First-principles data

a-InGaZnO4 model prepared by cooling at 3 K/ps, O atom (bonded to 1 In, 1 Ga and 2 Zn; 2.87 Å from the defect) at an O vacancy holding two H (charge +2; as one H on metal and a hydroxyl; the missing O was bonded to 3 Ga; nearest metals Ga at 1.6 Å, Ga at 2.1 Å, Ga at 2.7 Å, Ga at 2.9 Å and In at 3.4 Å) / HSE06 on r2SCAN geometries (remark: such values missed their lab check; a learned potential made the glass; includes a lasting rearrangement of the glass) / ¹⁷O NMR quadrupolar coupling parameter C_Q -3.04 MHz